Q: What does r2SCAN+rVV10 on r2SCAN geometries give for a single interstitial Ni atom in a-HfAl2O5 (charge +2, mean over cells) (remark: not checked against measurements; a learned potential made the glass; a lower path may be missing)?
A: The E_m (10 Å, from lowest-energy site) is 2.31 eV.